r2SCAN+rVV10 gives a free-standing (101) film of 5 cation layers cut from tetragonal (P42/nmc) ZrO2 (indexed on a 3.6 × 3.6 × 5.2 Å cell, with 2 H2O taken up on each face per 45 Å² cell) (remark: not checked against measurements) a mean bond length of OH bound to 3 cations (at the surface) of 2.35 Å and a mean Bader charge of OH bound to 3 cations (at the surface) of -0.70 e.

r2SCAN+rVV10 predicts that an isolated slab with 4 metal-atom layers built from bulk ferroelectric Pca21 Hf0.5Zr0.5O2 in the (101) orientation (polar along c, Hf and Zr ordered in alternate layers, positive face with 3 adsorbed H2O minus 1 H⁺, negative face with 3 adsorbed H2O plus 1 H⁺, all per 37 Å²) (remark: not checked against measurements) has a mean bond length of OH bound to 3 cations (at the polarization's positive face) of 2.25 Å and a mean Bader charge of OH bound to 3 cations (at the polarization's positive face) of -0.68 e.

r2SCAN+rVV10 gives an M-phase (P21/c) HfO2 (110) film with 8 layers of metal ions and vacuum on both sides (double-sided H2O adsorption, 4 per side per 38 Å² cell) (remark: not checked against measurements) a mean bond length of OH bound to 3 cations (at the surface) of 2.24 Å, a mean Bader charge of OH bound to 3 cations (at the surface) of -0.70 e, a mean Bader charge of H2O bound to no cations (at the surface) of 0.00 e, a mean bond length of H2O bound to 1 cation (at the surface) of 2.20 Å and a mean Bader charge of H2O bound to 1 cation (at the surface) of -0.01 e.